Simulation summary

Formula & Space group & Case & Method & Computed minimum direct band gap [eV] \\
\hline
InGaAsSb & P3m1 & (11-20) slab, slab thickness = 6.5 Å & PBEsol & 1.014 \\
HfZrSnS6 & R3 & free-standing 2D crystal, layer count 3 & r²SCAN+D3(BJ)+SOC & 1.366 \\